Calculated properties

- CuPt-ordered Ga₂PAs: PET-OMat-S (machine-learned potential) bulk modulus 66 GPa